Simulation summary

monoclinic zirconium oxide, tin atom occupying a zirconium lattice site, charge +1, spin 1/2, about C1 symmetry, nucleus: Zr with 7 O at 2.04 to 2.25 Å, 2.22 Å from the atom with the most spin / r²SCAN on HSE06 geometries (remark: the isotropic part lacks core polarization; in a test radical the isotropic part was over 25% off the all-electron value) / ⁹¹Zr dipolar hyperfine term T (A∥ = a_iso + 2T): 0.42 MHz